Calculations on Sc₂SnAs [Cmcm] with r2SCAN yield a colour CIELAB (L*) of 73, a colour CIELAB (a*) of 1, a colour CIELAB (b*) of 3 and a colour CIELAB (C*) of 4.
Calculations on Sc₃Ir₇P₄ [C2/m] with r2SCAN yield a colour CIELAB (L*) of 75, a colour CIELAB (a*) of 1, a colour CIELAB (b*) of -1 and a colour CIELAB (C*) of 1.